DFT results

formula & symmetry & case & theory & result \\
\hline
CdHg2Zn2S5 & R3m & P = 2 GPa & hybrid DFT (HSE06) & computed min. direct gap 1.306 eV; hole eff. mass (directional harmonic avg.) 0.378 m_0 \\
Mg4ZnSeTe4 & Cm & - & r2SCAN+D4 & computed min. direct gap 2.583 eV \\
Rb2TeCl4Br2 & I4/mmm & +1.6% [110] uniaxial strain & GLLB-SC & computed min. direct gap 3.939 eV \\
HfGeN2O & Cc & -0.5% biaxial strain in the (001) plane & evGW0@PBEsol & computed min. direct gap 5.037 eV \\
Mg2SnGe2O8 & C2/m & - & DFT (r2SCAN) & computed min. direct gap 3.730 eV \\
Na8SF6 & R-3 & - & hybrid DFT (HSE06) & computed min. direct gap 4.260 eV \\
NaLiWO4 & I-4 & in the NaLiCrO4 lattice & DFT (r2SCAN) & computed min. direct gap 5.638 eV \\
Li3AuI4 & Amm2 & on the lattice of Li3AgI4 & hybrid DFT (HSE06) & computed min. direct gap 2.700 eV; hole eff. mass (directional harmonic avg.) 0.712 m_0 \\
Ba3ZrTi2O9 & Amm2 & P = 3 GPa & evGW0@r2SCAN & computed min. direct gap 4.069 eV \\
In2Si2O7 (indium pyrosilicate) & C2/m & +2% [001] uniaxial strain & GW (G₀W₀@PBEsol) & computed min. direct gap 4.979 eV \\
YGaH4F2 & I4/mmm & - & B3PW91 & computed min. direct gap 4.624 eV \\
InBPSb & P3m1 & - & GW (G₀W₀@HSE06) & computed min. direct gap 1.308 eV \\